Simulation summary

Cs2GeSb2 (Ibam)
functional: r2SCAN meta-GGA
bulk elastic modulus: 14 GPa

monoclinic IrSiS (P2_1/c, no. 14)
functional: r2SCAN+rVV10
heat of formation: -0.72 eV atom⁻¹

cubic Co2ZrGe (Fm-3m, no. 225)
functional: r2SCAN meta-GGA
calculated energy band gap: 0.00 eV

cubic ordered Hf0.5Zr0.5C (Fd-3m, no. 227)
functional: r2SCAN meta-GGA
magnetic moment: 0.00 μB per atom

Hf8O15F2 (C2/c)
functional: r2SCAN meta-GGA
mass density: 9.82 g/cm^3
ΔE vs. competing phases: 37 meV/atom
cohesive energy of the solid: 7.60 eV atom⁻¹

monoclinic lutetium tritelluride (LuTe3) (P2_1, no. 4)
functional: r2SCAN+D4
magnetic moment: 0.00 μB per atom

tetragonal NbIn32Sn16Te15 (P-4, no. 81)
functional: r2SCAN+rVV10
calculated energy band gap: 0.24 eV

monoclinic Ni2GaGe (P2_1, no. 4)
functional: r2SCAN meta-GGA
magnetic moment: 0.00 μB per atom

cubic BaLa3Zn4 (Im-3m, no. 229)
functional: r2SCAN meta-GGA
mass density: 6.07 g/cm^3
ΔE vs. competing phases: 69 meV/atom
cohesive energy of the solid: 2.71 eV atom⁻¹
D(EF): 1.01 per eV per atom

monoclinic Cu2ZnMo2O8 (P2_1/c, no. 14)
functional: r2SCAN meta-GGA
mass density: 4.79 g/cm^3
cohesive energy of the solid: 4.95 eV atom⁻¹

monoclinic Mo3(OH)I5 (C2/c, no. 15)
functional: the single-layer tool (HSE06, on r2SCAN's structure)
HSE06 band gap of the free-standing monolayer: 2.79 eV

monoclinic TlAgMgCdSe4 (Pc, no. 7)
functional: HSE06 hybrid DFT
calculated energy band gap: 1.17 eV

Pd2Se (Pnma)
functional: r2SCAN meta-GGA
mass density: 9.70 g/cm^3
ΔE vs. competing phases: 103 meV/atom
cohesive energy of the solid: 3.75 eV atom⁻¹
D(EF): 0.56 per eV per atom

orthorhombic Sc3CO2 (Fddd, no. 70)
functional: r2SCAN meta-GGA
mass density: 4.28 g/cm^3
ΔE vs. competing phases: -28 meV/atom
cohesive energy of the solid: 6.79 eV atom⁻¹
D(EF): 0.23 per eV per atom

orthorhombic Ga3AsS3 (Pmn2_1, no. 31)
functional: HSE06 hybrid DFT
calculated direct band gap: 2.00 eV
calculated Eg^SOC: 1.99 eV

monoclinic Ba2La2FeCrTi2O12 (Pm, no. 6), (1 1 -2)-oriented surface
functional: r2SCAN meta-GGA
E_surf: 1.17 J/m2